First-principles data

TiAl2NbCo8 (P3m1)
functional: GGA-PBE
remark: doubtful: it includes the strain energy of another functional's geometry
formation enthalpy: -0.3 eV per atom

Sn2CuAgNi4 (R-3m, #166)
functional: r²SCAN
remark: doubtful: it includes the strain energy of another functional's geometry
formation enthalpy: -0.1 eV per atom